Simulation summary

Cu5FeAlRh5O13 (space group P3m1) by r2SCAN+U → modulus of elasticity 140 GPa
Cu2RhIrRe2S8 (space group I-4) by HSE06 → modulus of elasticity 164 GPa, rigidity modulus 63 GPa, bulk modulus 136 GPa
Mn3FeB16 (space group P2/m) by r2SCAN → modulus of elasticity 584 GPa